First-principles data

DFT-PBEsol predicts that AlCoRuHf in F-43m (remark: without LO-TO splitting) has a highest optical phonon frequency at Γ of 301 cm⁻¹.
PET-MAD-S 1.6 (machine-learned potential) predicts that Sr4Po3S in Pm-3m has a G_Hill of 22.94 GPa, a Young's modulus (Voigt–Reuss–Hill average) of 56.24 GPa, a highest Γ-point phonon frequency of the simulation cell of 137.6 cm⁻¹, a Poisson's ratio (Voigt–Reuss–Hill average) of 0.226, a polycrystalline longitudinal sound velocity of 3.372 km/s and an isotropic aggregate VS of 2.007 km/s.